Computed values

We ran optB88-vdW on rev-vdW-DF2 geometries on an ordered monolayer of the phosphonic acid C6H2F5O3P (R-PO(OH)2 → RPO3H* + ½ H2, R = pentafluorophenyl) on bare Ag(111) (3.47 molecules per nm², 2 per cell) (remark: not checked against measurements) and found that its ΔE$_{rxn}$ per molecule (vs uncoated surface + gas, negative if favourable) is -1.81 eV.

When an O atom (bonded to 3 Al at 1.75 to 1.86 Å; 2.6 Å from the defect's centre; 4.9 Å into the amorphous Al2O3 from the interface) at an O vacancy with added H (charge +3; 4.7 Å into the amorphous Al2O3 from the interface) in a stack of non-crystalline Al$_2$O$_3$ layer over a non-crystalline In$_3$GaZn$_2$O$_8$ underlayer is calculated with HSE06 ΔSCF (remark: atoms' shifts narrowly missed their lab check; one small model of the interface; includes a wider rearrangement of the stack; atoms move off their sites; the passivant doesn't stay bonded at the defect), the change in the same atom's O 1s binding energy on introducing the defect is 2.18 eV.

We ran rev-vdW-DF2 on cyclo[C(CH3)N(CH3)SiN(CH3)] adsorbed on Ni(111) and found that its Bader charge on the adsorbate (net) is 0.01 e, its adsorption-induced work function change at a coverage of one adsorbate per 0.85 nm² is -1.41 eV and its harmonic ν$_{max}$ of the adsorbate is 3034 1/cm.

We ran ωB97M-V//ωB97X-D3(BJ) on the vapor-phase conversion of In(CH$_3$)F$_2$ and Al(CH$_3$)$_3$ into In(CH$_3$)$_2$F and Al(CH$_3$)$_2$F by exchange of ligands (remark: not checked against measurements) and found that its ΔH$_{rxn}$ at 298 K is -119.7 kJ/mol, its reaction Gibbs energy Δ$_r$G at 100 °C and 1 bar is -122.0 kJ/mol, its reaction Gibbs energy Δ$_r$G at 200 °C and 1 bar is -122.6 kJ/mol, its reaction Gibbs energy Δ$_r$G at 300 °C and 1 bar is -123.2 kJ/mol and its reaction Gibbs energy Δ$_r$G at 400 °C and 1 bar is -123.8 kJ/mol.

When a N-on-O antisite paired with substitutional C on the N site in sinoite (disilicon dinitride oxide) (charge -1, spin 1/2, about C1 symmetry, nucleus: Si with 4 N at 1.62 to 1.77 Å, 4.38 Å from the atom with the most spin) is calculated with DD-PBE0 on HSE06 geometries, the ∫(ρ↑ − ρ↓) dV over the atom's Voronoi cell is 0.008 electrons.

When an In atom (neighbours O at 2.05, 2.06, 2.10, 2.21 and 2.22 Å; nearest metal Ga at 3.30 Å; 6.01 Å from the defect) at an O vacancy holding one H (charge 0; as H on metal; the missing O was bonded to 2 In and 1 Ga; nearest metals In at 2.0 Å, In at 2.1 Å, Ga at 2.2 Å, Ga at 3.4 Å and In at 3.5 Å) in a-InGaZnO$_4$ obtained at a quenching rate of 270 K ps⁻¹ is calculated with LAK on r2SCAN geometries (remark: not checked against measurements; a learned potential made the glass; the structure isn't a minimum in HSE06; the isotropic part lacks core polarization; this form is never the stable one in HSE06), the Fermi contact term for ¹¹⁵In is 23.8 MHz, the principal ¹¹⁵In hyperfine coupling constant of least magnitude is 20.6 MHz, the intermediate-magnitude principal value of the ¹¹⁵In hyperfine tensor is 21.4 MHz and the A$_{max}$(¹¹⁵In) (hyperfine principal value of largest magnitude) is 29.5 MHz.

We ran LAK on r2SCAN geometries on a Ga atom (neighbours O at 1.81, 1.85 and 1.85 Å; H at 1.62 Å; nearest metal Ga at 3.09 Å; 1.62 Å from the defect) at an O vacancy holding two H (charge 0; as two H on metals; the missing O was bonded to 3 Ga; nearest metals Ga at 1.8 Å, Ga at 2.1 Å, Ga at 2.2 Å, Ga at 3.1 Å and Zn at 3.4 Å) in a-Ga-Zn-O (cation ratio Ga:Zn = 5:1) (remark: such values missed their lab check; a learned potential made the glass) and found that its nuclear quadrupole coupling constant C_Q of ⁷¹Ga is -9.9 MHz and its electric field gradient asymmetry parameter is 0.73.

When the gas-phase reaction Zr(NHMe)(OMe)3 → Zr(OMe)3 + NHMe is calculated with a collision-limit estimate on ωB97M(2)//PBE0-D3(BJ) (remark: not checked against measurements), the upper limit of log10 k∞ (k∞ in s⁻¹) at 400 °C is -10.0.